Computed values

MgSnPAs in Cc was studied in HSE, where its lattice constant a equals 8.469 Å, its lattice constant b equals 8.470 Å, its lattice constant c equals 7.191 Å, its density equals 3.949 g/cm³, its mean distance to the nearest neighbour equals 2.546 Å and its β of the conventional cell equals 125.7 °. Within rev-vdW-DF2, AcMgGeI in C2/m is found to have a lattice constant a of 7.927 Å, a lattice constant b of 4.579 Å, a lattice constant c of 14.94 Å, a density of 5.609 g/cm³, a mean distance to the nearest neighbour of 3.028 Å and a mean distance from I to its 3 nearest neighbours of 3.420 Å. Ge substituting for Al in VMnFeAl in F-43m (1 in 8) was studied in GGA-PBEsol, where its lattice constant a equals 5.681 Å, its mean distance from the doped site to its 8 nearest neighbours equals 2.455 Å and its change in volume per atom equals -0.302 %. Within r²SCAN, Al4Co2CuRu in I4/mmm is found to have a lattice constant a of 3.945 Å and a lattice constant c of 12.52 Å.